Computed values

Formula	Symmetry	Case	Theory	n-type DOS effective mass m_d* at the HSE06 level [m₀]
La2TiO5	Pnma	carriers: electrons	HSE06 with spin-orbit coupling where it matters, at 300 K	4.03
BaZnGeSe4	Ama2	-	HSE06 with spin-orbit coupling where it matters, at 300 K	0.43
ordered InSe0.75S0.25	R3m	carriers: electrons	HSE06 with spin-orbit coupling where it matters, at 300 K	0.14
AuInS2	I-42d	-	HSE06 with spin-orbit coupling where it matters, at 300 K	0.06
TlSrCl3	Cmcm	-	HSE06 with spin-orbit coupling where it matters, at 300 K	0.62
Ag2HgGeTe4	I-4	-	HSE06 with spin-orbit coupling where it matters, at 300 K	0.04
Cu2SiTe3	Cc	-	HSE06 with spin-orbit coupling where it matters, at 300 K	0.42
Al2Si2O7	C2/c	-	HSE06 with spin-orbit coupling where it matters, at 300 K	0.43